| compound | symmetry | case | experimental value | functional | result |
|---|---|---|---|---|---|
| Ag2O | P42/nnm | Pt substituting for Ag, under -0.8% of biaxial strain in the (001) plane, 1 in 16 | undoped Ag2O (Pn-3m): band gap 1.35 eV (approximate) | mBJ | calculated widest band gap in the vicinity of the Fermi level 0.370 eV; calculated E_LUMO − E_HOMO 0.000 eV |
| YAl5N6 | P3m1 | Pb substituting for Al (site 2 of 5), 1 in 15 | - | GGA-PBE | calculated widest band gap in the vicinity of the Fermi level 0.844 eV; calculated E_LUMO − E_HOMO 0.082 eV |
| kyanite (Al₂SiO₅) | - | neutral silicon monovacancy (site 1 of 2), 32-atom cell | undoped Al2SiO5 (kyanite, P-1): band gap 9.4 eV (300 K, normal-incidence specular reflectance) | LAK | calculated widest band gap in the vicinity of the Fermi level 4.118 eV; calculated E_LUMO − E_HOMO 1.508 eV |
| GaAl₃P₄ | P1 | neutral gallium-on-phosphorus antisite (site 2 of 4), 32-atom cell | - | HSE06@PBE | calculated widest band gap in the vicinity of the Fermi level 0.632 eV; calculated E_LUMO − E_HOMO 0.569 eV; net μ_spin per cell 1.991 μ_B; largest on-site spin moment 0.249 μ_B |